Cs₈PdI₆ (Fm-3m); r2SCAN+rVV10; magnetization M: 0.00 μ_B/atom
Ag2ZnNiO4 (C2/c); r²SCAN; magnetization M: 0.00 μ_B/atom
ZnIn₂SnP₄ (I-42m); r²SCAN; magnetization M: 0.00 μ_B/atom
CaMnAlO₄ (Pnma); r2SCAN+U; magnetization M: 0.00 μ_B/atom
Hf2Hg (P63/mmc); r²SCAN; magnetization M: 0.00 μ_B/atom
CsPt₃In₂Ga₂ (P4mm); r2SCAN+rVV10; magnetization M: 0.00 μ_B/atom
Al₃O₄(OH) (Cc); r²SCAN; magnetization M: 0.00 μ_B/atom
PrN₂ (C2/c); r²SCAN (remark: 4f moments left out); magnetization M: 0.00 μ_B/atom
RaSn₂O₅ (P2₁/c); HSE06; magnetization M: 0.00 μ_B/atom
Ti₂CuAl₅ (P4/mmm); r²SCAN; magnetization M: 0.00 μ_B/atom
W₂MoCl₆ (Cmce); r2SCAN+rVV10; magnetization M: 0.00 μ_B/atom
Li₆CoAs₈O₂₄ (C2); r2SCAN+U; magnetization M: 0.00 μ_B/atom